Computed values

* hydrogenated amorphous carbon (a-C:H, 36 at.% H, C96H54 cell), reaction C=C + HBr → C(Br)-CH of one molecule with one C=C bond, at one 1.34 Å bond picked as typical, with the attacked C bonded to 1 H and 2 C, and the double bond's other C to 3 C at angles of 114° and 123° to the bond, with the molecule beside it, before it reacts: r2SCAN+rVV10 (remark: the glass is a bond-switching model; other bonds change too; the molecule is no longer intact at the start) partial charge of the attacked carbon from Bader analysis 0.01 e, Bader charge, other C of the double bond -0.02 e, q_Bader(Br of the molecule) -0.62 e, Bader charge on the transferred H atom 0.12 e